amorphous InGaZnO$_{4}$ with a low mass density of 4.75 g cm⁻³, O atom (bonded to 1 In and 2 Ga at 1.84 to 2.24 Å), defect-free, quenched sample 3 / LAK on r²SCAN geometries (remark: such values missed their lab check; a learned potential made the glass) / quadrupole coupling C_Q of ¹⁷O: 5.03 MHz